* ordered KTa0.5Nb0.5O3 (R3m, #160), external pressure of 4 GPa: WC (remark: doubtful) mean electron effective mass 0.38 m_e